filled skutterudite Ru4TbP12, neutral P vacancy defect (Vac_P), 34-atom supercell | r2SCAN | N(E) within ~0.4 eV of E_F 0.295 states/eV per atom | spin polarisation near the Fermi level -28.68 % | total spin moment m_s of the cell 11.84 μ_B | maximum local spin moment 5.903 μ_B
magnesium molybdenum oxide MgMo2O5 in Cmcm | BEEF-vdW (remark: doubtful: the cell's symmetry or starting geometry may have kept it from a lower structure) | N(E) within ~0.4 eV of E_F 0.484 states/eV per atom
titanium vanadium nitride Ti5V3N2 in I4/mmm | PBEsol | N(E) within ~0.4 eV of E_F 0.838 states/eV per atom | G_H 97.25 GPa | VRH Young's modulus 250.3 GPa | Γ-point frequency of the computational cell's topmost phonon branch 686.2 cm^-1 | ν_H 0.287 | longitudinal wave velocity of the polycrystalline aggregate 7.835 km s⁻¹
PtSeTe in P3m1 | rVV10 | N(E) within ~0.4 eV of E_F 0.386 states/eV per atom
manganese aluminum in Pm-3m | v2-sregTM | N(E) within ~0.4 eV of E_F 0.790 states/eV per atom | spin polarisation near the Fermi level -18.70 % | maximum local spin moment 2.818 μ_B; vs experimental value: MnAl (τ, P4/mmm): ordered moment 1.94 μB (for Mn)
NiAs-type titanium monoselenide, Mo dopant on a Ti site (Mo_Ti), 1 out of 18 | PBEsol | N(E) within ~0.4 eV of E_F 0.632 states/eV per atom
HfCoSi in Pnma | r2SCAN | N(E) within ~0.4 eV of E_F 0.639 states/eV per atom
AgCuZnGeTe4 in I-4 | PBEsol | N(E) within ~0.4 eV of E_F 0.199 states/eV per atom
yttrium palladium arsenide Y2PdAs2 in P6_3mc, Ni dopant on a Pd site (Ni_Pd), 1 out of 8 | HSE06 | N(E) within ~0.4 eV of E_F 0.135 states/eV per atom
B2 CuPd in Pm-3m, Ge dopant on a Pd site (Ge_Pd), 1 out of 16 | HISS (remark: doubtful) | N(E) within ~0.4 eV of E_F 0.191 states/eV per atom
hafnium zirconium molybdenum silicide HfZr3Mo4Si4 in Pm | r²SCAN+SOC | N(E) within ~0.4 eV of E_F 0.427 states/eV per atom
Nb4AlGeC2 in P-6m2, neutral Ar interstitial, 32-atom cell | HSE06 | N(E) within ~0.4 eV of E_F 0.344 states/eV per atom